First-principles data

r²SCAN gives Pd6Pt2Cu (C2/m, #12) a mean Bader basin volume (Pd) of 14.8 Å³, a mean Bader basin volume (Pt) of 16.4 Å³ and a mean Bader basin volume (Cu) of 11.4 Å³.
r²SCAN gives ZrCoNi2 (P4/mmm, #123) a magnetisation of 0.17 T and a spin polarisation at Fermi level of -87 %.
r²SCAN gives Sc(O2)(PO4) (P21/c) a distance to the next valence band of its spin of 0.00 eV.
r2SCAN+SOC gives Rb4GeBr6 (R-3c) a valence spin splitting of 0.00 meV, a valence spin splitting coefficient α of 0.00 eV Å, a conduction spin splitting of 0.00 meV and a conduction spin splitting coefficient α of 0.00 eV Å.